First-principles data

Task: estimate the LAK result for ordered Ga$_{0.25}$Al$_{0.75}$N [P3m1] (+0.8% axial strain in the [0001] direction).
Answer: volume 10.9 Å3/atom